HSE06 + spin-orbit coupling predicts that free carriers (electrons) in Zn2OSe (space group I-42d, no. 122) has a thermopower S with 1e+18 carriers/cm³ at 600 K of -348 μV/K, a thermopower S with 1e+19 carriers/cm³ at 600 K of -165 μV/K and a thermopower S with 1e+20 carriers/cm³ at 600 K of -50 μV/K.